DFT results

Task: estimate the N12 result for ordered PbSnSTe₀.₇₅Se₀.₂₅ (space group Cm) (remark: doubtful: the cell and its end members may not have kept one structure).
Answer: enthalpy of mixing ΔH_mix from the R3̄m end members PbSnSSe and PbSnSTe -1.729 meV/atom